| crystal | symmetry | theory | N(E) within ~0.2 eV of E_F [states/eV per atom] |
|---|---|---|---|
| V3C | Cmcm | optB86b-vdW | 0.543 |